Computed values

Formula	System	Theory	Remark	Result
gaseous Ru(CO)(PMe3)	name: carbonyl(trimethylphosphine)ruthenium	ωB97M-V without VV10//ωB97X-D3(BJ)	a ground state's spin is unsure	dipole moment 4.33 D
NH3* + Br* → NH2* + HBr* on Mo(110) predosed to 6.2 Br per nm²	1.12 nm² cell	r2SCAN+rVV10//rev-vdW-DF2	not checked against measurements	reaction energy for separately adsorbed reactants and products 1.76 eV
free pair of neutral manganese and germanium atoms	lowest electronic state found, relative to the separate atoms	scalar-relativistic LDA	not checked against measurements	potential energy of interaction with the atoms 0.6 Å apart 689.3 eV; potential energy of interaction with the atoms 0.7 Å apart 409.5 eV; potential energy of interaction with the atoms 0.8 Å apart 251.6 eV; potential energy of interaction with the atoms 0.9 Å apart 154.5 eV; potential energy of interaction with the atoms 1 Å apart 94.92 eV; potential energy of interaction with the atoms 1.1 Å apart 58.80 eV
otherwise H-passivated Si(110) surface	reaction H2S(g) → SH* + H* (dissociative adsorption) at two bonded surface atoms (bare Si and bare Si), 1.25 nm² cell	HSE06-D3(BJ)//r2SCAN+rVV10 with a ωB97M-V cluster correction	not checked against measurements	pre-reaction adsorption energy, negative when bound -0.89 eV; E(product) − E(separated reactants) -2.81 eV